monoclinic Ca₃UP₄ (P2/c) by r2SCAN → valence-band separation E_v1 − E_v2 0.00 eV
monoclinic C₁₅H₁₇NO₅S₂ (P2₁) by r2SCAN+rVV10 → valence-band separation E_v1 − E_v2 0.00 eV
rhombohedral ZrHTeBr (R3m) by r2SCAN+rVV10 → valence-band separation E_v1 − E_v2 0.17 eV
trigonal ordered Cs₁.₅Na₀.₅ZnCl₄ (P-3m1) by r2SCAN+rVV10 → valence-band separation E_v1 − E_v2 0.00 eV
BP4S3Br3 (P21/m) by r2SCAN+rVV10 → valence-band separation E_v1 − E_v2 0.00 eV
rhombohedral Fr₃Rb₂AuSb₂ (R-3m) by r2SCAN+rVV10 → valence-band separation E_v1 − E_v2 0.00 eV
monoclinic C₁₄H₁₅ClO₂ (P2₁) by r2SCAN+rVV10 → valence-band separation E_v1 − E_v2 0.00 eV
tetragonal In₂TeS₄ (I4/m) by r2SCAN+rVV10 → valence-band separation E_v1 − E_v2 0.36 eV
Ruddlesden-Popper Ba₄Zr₃S₁₀ (I4/mmm) by r2SCAN+rVV10 → valence-band separation E_v1 − E_v2 0.00 eV
K5LiO2S (P4/mmm) by r2SCAN+rVV10 → valence-band separation E_v1 − E_v2 0.00 eV
monoclinic Rb₂Zn₂SnTe₄ (C2/m) by r2SCAN+rVV10 → valence-band separation E_v1 − E_v2 1.02 eV
orthorhombic NbON (Fdd2) by r2SCAN → valence-band separation E_v1 − E_v2 0.09 eV